Task: estimate the r2SCAN result for BaPd6As4 in P-6m2.
Answer: electrons per atom (filled shells, As 4p) 3.6 and band centre from the Fermi level (filled shells, As 4p) -4.05 eV

Q: What does r2SCAN+rVV10 give for C13H13IO4S in P-1?
A: The electrons per atom (filled shells, S 3p) is 2.8, the band centre from the valence band top (filled shells, S 3p) is -4.96 eV, the electrons per atom (filled shells, I 5p) is 5.0 and the band centre from the valence band top (filled shells, I 5p) is -1.64 eV.

Task: estimate the r2SCAN result for Ti3SnB in Pm-3m.
Answer: electrons per atom (filled shells, Ti 3d) 2.9, band centre from the Fermi level (filled shells, Ti 3d) -2.02 eV, electrons per atom (filled shells, Sn 5s) 1.4, band centre from the Fermi level (filled shells, Sn 5s) -8.23 eV, electrons per atom (filled shells, Sn 5p) 3.2 and band centre from the Fermi level (filled shells, Sn 5p) -3.08 eV

Q: What does r2SCAN+rVV10 give for NaTl2InBr6 in R-3?
A: The electrons per atom (filled shells, Br 4p) is 5.4 and the band centre from the valence band top (filled shells, Br 4p) is -1.40 eV.

Q: What does r2SCAN give for NdAu2Si2 in I4/mmm?
A: The electrons per atom (filled shells, Nd 5d) is 2.3, the band centre from the Fermi level (filled shells, Nd 5d) is -2.96 eV, the electrons per atom (filled shells, Au 5d) is 9.6, the band centre from the Fermi level (filled shells, Au 5d) is -5.72 eV, the electrons per atom (filled shells, Si 3p) is 3.1 and the band centre from the Fermi level (filled shells, Si 3p) is -4.14 eV.

Task: estimate the r2SCAN result for Sc2Hf4Ga3N3 in C2/c.
Answer: electrons per atom (filled shells, Ga 4p) 2.3, band centre from the Fermi level (filled shells, Ga 4p) -2.52 eV, electrons per atom (filled shells, N 2p) 4.1 and band centre from the Fermi level (filled shells, N 2p) -5.33 eV

Task: estimate the r2SCAN result for Mg6Pt5Cu in P2/m.
Answer: electrons per atom (filled shells, Pt 5d) 9.4, band centre from the Fermi level (filled shells, Pt 5d) -3.43 eV, electrons per atom (filled shells, Cu 3d) 9.8 and band centre from the Fermi level (filled shells, Cu 3d) -3.06 eV

Task: estimate the r2SCAN result for Ca4Ru2O9 in P21/c.
Answer: electrons per atom (filled shells, Ru 4d) 5.6, band centre from the valence band top (filled shells, Ru 4d) -4.25 eV, electrons per atom (filled shells, O 2p) 5.1 and band centre from the valence band top (filled shells, O 2p) -2.75 eV

Q: What does r2SCAN give for Lu3RuO7 in Amm2?
A: The electrons per atom (filled shells, Lu 5d) is 1.2, the band centre from the valence band top (filled shells, Lu 5d) is -3.03 eV, the electrons per atom (filled shells, Lu 4f) is 14, the band centre from the valence band top (filled shells, Lu 4f) is -2.22 eV, the electrons per atom (filled shells, Ru 4d) is 5.5 and the band centre from the valence band top (filled shells, Ru 4d) is -4.25 eV.

Q: What does r2SCAN give for Os2As3P in Pm?
A: The electrons per atom (filled shells, P 3p) is 3.3 and the band centre from the valence band top (filled shells, P 3p) is -3.91 eV.

Q: What does r2SCAN give for Rb4Hg2O in C2/m?
A: The electrons per atom (filled shells, Rb 4p) is 6.0, the band centre from the Fermi level (filled shells, Rb 4p) is -12.74 eV, the electrons per atom (filled shells, Hg 5d) is 10, the band centre from the Fermi level (filled shells, Hg 5d) is -7.56 eV, the electrons per atom (filled shells, O 2p) is 5.4 and the band centre from the Fermi level (filled shells, O 2p) is -1.61 eV.

Q: What does r2SCAN+rVV10 give for GeTe in R-3m?
A: The electrons per atom (filled shells, Ge 4s) is 1.7, the band centre from the Fermi level (filled shells, Ge 4s) is -8.58 eV, the electrons per atom (filled shells, Ge 4p) is 2.4, the electrons per atom (filled shells, Te 5s) is 1.8, the band centre from the Fermi level (filled shells, Te 5s) is -12.02 eV and the electrons per atom (filled shells, Te 5p) is 4.1.

Q: What does r2SCAN give for Ta3V2B6 in Cmmm?
A: The electrons per atom (filled shells, Ta 5d) is 3.9, the band centre from the Fermi level (filled shells, Ta 5d) is -4.00 eV, the electrons per atom (filled shells, V 3d) is 3.9, the band centre from the Fermi level (filled shells, V 3d) is -2.64 eV, the electrons per atom (filled shells, B 2p) is 2.6 and the band centre from the Fermi level (filled shells, B 2p) is -5.37 eV.

Q: What does r2SCAN give for Na2RhCuH6 in P-3m1?
A: The electrons per atom (filled shells, Rh 4d) is 8.4, the band centre from the valence band top (filled shells, Rh 4d) is -3.36 eV, the electrons per atom (filled shells, Cu 3d) is 9.8, the band centre from the valence band top (filled shells, Cu 3d) is -1.81 eV, the electrons per atom (filled shells, H 1s) is 1.3 and the band centre from the valence band top (filled shells, H 1s) is -4.64 eV.

Task: estimate the r2SCAN+U result for NaBaMoF6 in P312.
Answer: electrons per atom (filled shells, Ba 5p) 5.9, band centre from the valence band top (filled shells, Ba 5p) -11.23 eV, electrons per atom (filled shells, Mo 4d) 3.8, band centre from the valence band top (filled shells, Mo 4d) -2.35 eV, electrons per atom (filled shells, F 2p) 5.7 and band centre from the valence band top (filled shells, F 2p) -4.10 eV

Q: What does r2SCAN give for Sr3Ag2Ga4 in C2/m?
A: The electrons per atom (filled shells, Ag 4d) is 9.8, the band centre from the Fermi level (filled shells, Ag 4d) is -5.02 eV, the electrons per atom (filled shells, Ga 4s) is 1.4, the band centre from the Fermi level (filled shells, Ga 4s) is -6.12 eV, the electrons per atom (filled shells, Ga 4p) is 2.7 and the band centre from the Fermi level (filled shells, Ga 4p) is -1.87 eV.

Q: What does r2SCAN give for K3NiH5 in P4/mbm?
A: The electrons per atom (filled shells, K 3p) is 6.0, the band centre from the valence band top (filled shells, K 3p) is -13.99 eV, the electrons per atom (filled shells, Ni 3d) is 8.9, the band centre from the valence band top (filled shells, Ni 3d) is -0.69 eV, the electrons per atom (filled shells, H 1s) is 1.4 and the band centre from the valence band top (filled shells, H 1s) is -2.70 eV.

Task: estimate the r2SCAN result for Na2ZnV2O7 in P-421m.
Answer: electrons per atom (filled shells, Zn 3d) 9.9, band centre from the valence band top (filled shells, Zn 3d) -3.95 eV, electrons per atom (filled shells, V 3d) 3.0, band centre from the valence band top (filled shells, V 3d) -3.08 eV, electrons per atom (filled shells, O 2p) 4.9 and band centre from the valence band top (filled shells, O 2p) -2.14 eV

Task: estimate the r2SCAN result for Sm2Ru3Sn5 in I-43m.
Answer: electrons per atom (filled shells, Sm 5d) 2.3, band centre from the Fermi level (filled shells, Sm 5d) -2.40 eV, electrons per atom (filled shells, Ru 4d) 7.5, band centre from the Fermi level (filled shells, Ru 4d) -1.81 eV, electrons per atom (filled shells, Sn 5s) 1.3 and band centre from the Fermi level (filled shells, Sn 5s) -7.41 eV

Task: estimate the r2SCAN result for Hf5AuSb3 in P63/mcm.
Answer: electrons per atom (filled shells, Sb 5p) 3.5 and band centre from the Fermi level (filled shells, Sb 5p) -4.06 eV

Q: What does r2SCAN give for CaB3O5(OH) in Pna21?
A: The electrons per atom (filled shells, H 1s) is 0.4, the band centre from the valence band top (filled shells, H 1s) is -6.22 eV, the electrons per atom (filled shells, B 2p) is 1.1, the band centre from the valence band top (filled shells, B 2p) is -5.23 eV, the electrons per atom (filled shells, O 2p) is 5.0 and the band centre from the valence band top (filled shells, O 2p) is -2.98 eV.

Q: What does r2SCAN+rVV10 give for Tl3BSe2S in P21/m?
A: The electrons per atom (filled shells, S 3p) is 4.5 and the band centre from the valence band top (filled shells, S 3p) is -2.80 eV.

Q: What does r2SCAN give for Nb2Co3Ga in P63/mmc?
A: The electrons per atom (filled shells, Nb 4d) is 4.3, the band centre from the Fermi level (filled shells, Nb 4d) is -2.09 eV, the electrons per atom (filled shells, Co 3d) is 7.7, the band centre from the Fermi level (filled shells, Co 3d) is -2.87 eV, the electrons per atom (filled shells, Ga 4s) is 1.2 and the band centre from the Fermi level (filled shells, Ga 4s) is -7.55 eV.

Task: estimate the r2SCAN+rVV10 result for C14H42CdN4O16 in C2.
Answer: electrons per atom (filled shells, C 2p) 2.6, band centre from the valence band top (filled shells, C 2p) -4.88 eV, electrons per atom (filled shells, O 2p) 4.9 and band centre from the valence band top (filled shells, O 2p) -3.56 eV